DFT results

Q: What does GGA-PBEsol give for the (100) surface plane of Ga4P3Sb (space group No. 121) (11.2-Å-thick slab)?
A: The γ_surf is 1.16 J/m2.

Task: estimate the r²SCAN result for the (010) surface of Mg2Zn3SSe4 (space group Cm) (6.0 Å film).
Answer: γ_surf 0.52 J/m2

Task: estimate the r2SCAN+SOC result for the (010) surface of RbGaP (space group C2/m) (4.0 Å film).
Answer: γ_surf 0.35 J/m2

Task: estimate the HISS result for the (11-20) surface of Mo2C (space group R-3m) (7.4 Å film) (remark: doubtful: it includes the strain energy of another functional's geometry).
Answer: γ_surf 3.58 J/m2

Task: estimate the GGA-PBEsol result for the (110) surface plane of CoMoNb2 (space group No. 123) (8.9-Å-thick slab).
Answer: γ_surf 2.47 J/m2

Task: estimate the MACE-MPA-0 (machine-learned potential) result for the (100) surface of WPtNi (space group I4mm) (6.8 Å film).
Answer: γ_surf 2.44 J/m2

Q: What does HSE give for the (010) surface plane of CuLa2Si2 (space group No. 12) (8.4-Å-thick slab) (remark: doubtful: it includes the strain energy of another functional's geometry)?
A: The γ_surf is 1.27 J/m2.

Task: estimate the LDA+U result for the (100) surface plane of ZrTiO4 (zirconium titanate) (space group No. 113) (9.4-Å-thick slab).
Answer: γ_surf 1.38 J/m2

Q: What does GGA-PBEsol give for the (100) surface plane of EuSn2Zn2 (space group No. 129) (4.5-Å-thick slab)?
A: The γ_surf is 0.71 J/m2.

Q: What does r2SCAN+SOC give for the (11-20) surface plane of As2HfMg (space group No. 160) (7.6-Å-thick slab) (remark: doubtful: it includes the strain energy of another functional's geometry)?
A: The γ_surf is 0.94 J/m2.

Q: What does HISS give for the (110) surface of Y5ScCu4 (space group P4/mmm) (9.7 Å film) (remark: doubtful: it includes the strain energy of another functional's geometry)?
A: The γ_surf is 1.09 J/m2.

Q: What does LDA give for the (110) surface plane of AlAuTi (space group No. 216) (12.8-Å-thick slab) (remark: doubtful: it includes the strain energy of another functional's geometry)?
A: The γ_surf is 2.18 J/m2.

Task: estimate the HISS+SOC result for the (100) surface plane of HfNb2Si2 (space group No. 127) (10.2-Å-thick slab) (remark: doubtful: it includes the strain energy of another functional's geometry).
Answer: γ_surf 3.03 J/m2

Task: estimate the MACE-MPA-0 (machine-learned potential) result for the (010) surface plane of NbNiTa (space group No. 70) (8.4-Å-thick slab).
Answer: γ_surf 2.33 J/m2

Q: What does PET-MAD-S 1.6 (machine-learned potential) give for the (10-10) surface plane of BiCaCu (space group No. 189) (6.2-Å-thick slab)?
A: The γ_surf is 0.83 J/m2.

Q: What does vdW-DF2 give for the (101) surface of TiAu2 (space group I4/mmm) (9.5 Å film) (remark: doubtful: it includes the strain energy of another functional's geometry)?
A: The γ_surf is 1.45 J/m2.

Q: What does rMS-RPBEl give for the (0001) surface plane of AsSe3Ti3 (space group No. 176) (8.8-Å-thick slab) (remark: doubtful: it includes the strain energy of another functional's geometry)?
A: The γ_surf is 0.85 J/m2.

Q: What does HSE give for the (010) surface plane of C2CeCo (space group No. 9) (13.0-Å-thick slab) (remark: doubtful: it includes the strain energy of another functional's geometry)?
A: The γ_surf is 1.47 J/m2.

Task: estimate the LDA result for the (100) surface plane of AgS2Y (space group No. 5) (10.0-Å-thick slab) (remark: doubtful: it includes the strain energy of another functional's geometry).
Answer: γ_surf 0.71 J/m2

Task: estimate the GGA-PBEsol result for the (100) surface of La2AlSi (space group P21/m) (11.7 Å film).
Answer: γ_surf 1.14 J/m2

Q: What does HISS give for the (101) surface of Ti2Ge (space group I4/mcm) (7.8 Å film) (remark: doubtful: it includes the strain energy of another functional's geometry)?
A: The γ_surf is 2.08 J/m2.

Q: What does MACE-MPA-0 (machine-learned potential) give for the (100) surface of Mg4RhNi (space group I422) (12.4 Å film)?
A: The γ_surf is 1.25 J/m2.

Q: What does r²SCAN give for the (10-10) surface plane of AuIn2Pd (space group No. 164) (7.3-Å-thick slab)?
A: The γ_surf is 0.75 J/m2.

Task: estimate the AM05 result for the (10-11) surface plane of Al2Cu3 (space group No. 166) (4.7-Å-thick slab).
Answer: γ_surf 1.76 J/m2